Simulation summary

Q: What does HSE06 on r2SCAN geometries give for an O atom (bonded to 2 Ga and 2 Zn; 3.44 Å from the defect) at an O vacancy holding one H (charge -1; as H on metal; the missing O was bonded to 2 In and 1 Ga; nearest metals Ga at 1.5 Å, In at 1.8 Å, In at 2.3 Å, Zn at 3.1 Å and Zn at 3.2 Å) in amorphous InGaZnO4 (cooled at 3 K/ps) (remark: such values missed their lab check; a learned potential made the glass; it may ionize in a larger cell; metals trap two of the electrons, and in HSE06 such forms are almost never as stable as charge +1)?
A: The quadrupole coupling C_Q of ¹⁷O is 3.51 MHz.